formula; space group; case; method; mean U by linear response [eV]; mean V to the ligands by linear response [eV]; d share of the valence-band top by PBEsol+U+V [%]
LiMn2Cr3O8; R3m; element: Mn; PBEsol+U+V; 7.04; 1.05; 26
BMnO3; No. 148; element: Mn; PBEsol+U+V; 8.17; 1.10; 19
spinel cobalt ferrite; No. 227; element: Fe; PBEsol+U+V; 5.72; 0.86; 20
Fe2Li2Mn3O10; No. 8; element: Fe; PBEsol+U+V; 6.33; 1.19; 21
manganese ferrite; No. 74; element: Mn; PBEsol+U+V; 6.95; 0.91; 32
NiO4V; No. 15; element: Ni; PBEsol+U+V; 10.23; 1.53; 4
CoFeF6; P2/m; element: Co; PBEsol+U+V; 7.08; 1.65; 6
cobalt(III) oxide; No. 167; element: Co; PBEsol+U+V; 8.66; 1.21; 10
Cl6K2MnPd; No. 14; element: Pd; PBEsol+U+V; 5.88; 0.71; 18
K2O10SbV3; No. 33; element: V; PBEsol+U+V; 6.59; 1.57; 39
potassium hexafluorocobaltate(III); No. 87; element: Co; PBEsol+U+V; 5.32; 1.45; 21
F6NiPdRb2; No. 123; element: Pd; PBEsol+U+V; 5.93; 1.37; 33
CaFeO2; No. 141; element: Fe; PBEsol+U+V; 6.75; 0.68; 17
cubic thallium manganese chloride; -; element: Mn; PBEsol+U+V; 5.98; 0.41; 11
Co3FeK4O8; No. 99; element: Co; PBEsol+U+V; 6.69; 1.16; 14
Sr2NbMoO6; P21/c; element: Mo; PBEsol+U+V; 4.82; 1.29; 51
Co3CrLi4O8; No. 166; element: Cr; PBEsol+U+V; 6.16; 0.92; 18
CuF6NaNi; No. 7; element: Ni; PBEsol+U+V; 9.56; 1.46; 7
CrH2MnO4; No. 14; element: Mn; PBEsol+U+V; 7.30; 0.94; 25
FeLi2O3; No. 5; element: Fe; PBEsol+U+V; 6.77; 1.17; 15
La2MnO6V; No. 148; element: Mn; PBEsol+U+V; 7.52; 0.94; 33
Sr2CrRuO6; R-3; element: Cr; PBEsol+U+V; 6.92; 1.54; 17
Ac2CoMnO6; C2/m; element: Co; PBEsol+U+V; 8.46; 0.88; 12
manganese dioxide; No. 10; element: Mn; PBEsol+U+V; 7.69; 1.31; 5
CoFe3Li4O8; No. 1; element: Fe; PBEsol+U+V; 5.98; 1.29; 22
CoO6RuSr2; No. 87; element: Co; PBEsol+U+V; 7.27; 1.43; 13
Co3H2O10P2; No. 2; element: Co; PBEsol+U+V; 7.91; 1.16; 9
CoF6Mg2; No. 136; element: Co; PBEsol+U+V; 6.73; 1.35; 51
Ag3F8; P-1; element: Ag; PBEsol+U+V; 7.17; 1.10; 14
RbPdCrF6; F-43m; element: Pd; PBEsol+U+V; 5.93; 1.38; 38